Computed values

HF-modified α-Al2O3(1-102) (6.6 molecules/nm² adsorbed on the bare surface), 1.22 nm^2 surface supercell
functional: r²SCAN+rVV10
mean Bader charge of added H bonded to 1 O: 0.66 e
average H–O distance for added H with 1 bonded O neighbours: 0.985 Å

OH/H-terminated GaN(10-10) (OH on every top Ga, H on every top N) with 2.0 OH nm⁻² exchanged for F, 0.99 nm^2 surface supercell
functional: r²SCAN+rVV10
mean Bader charge of added F bonded to 1 Ga: -0.76 e
average F–Ga distance for added F with 1 bonded Ga neighbours: 1.781 Å

initially bare 4H-SiC(11-20), after adsorbing 14.9 S per nm², 1.07 nm² cell
functional: r²SCAN+rVV10
remark: a rebuilt layer, which a real surface needn't reach
mean Bader charge of added S bonded to 1 C and 1 Si: -0.51 e
average S–Si bond distance of added S atoms bonded to 1 C and 1 Si: 2.172 Å
mean d(S–C) for added S coordinated to 1 C and 1 Si: 1.771 Å

bare ZrO2(001) (monoclinic, rearranged, 2.8 HF adsorbed per nm²), 1.07 nm^2 surface supercell
functional: r²SCAN+rVV10
remark: a rebuilt layer, which a real surface needn't reach
mean Bader charge of added H bonded to 1 O: 0.61 e
average H–O distance for added H with 1 bonded O neighbours: 0.975 Å

restructured fluorinated hexagonal-La2O3(0001) slab with F, after HF adsorption at 3.3 per nm², 1.20 nm^2 surface supercell
functional: r²SCAN+rVV10
remark: a rebuilt layer, which a real surface needn't reach
mean Bader charge of added H bonded to 1 O: 0.56 e
average H–O distance for added H with 1 bonded O neighbours: 0.964 Å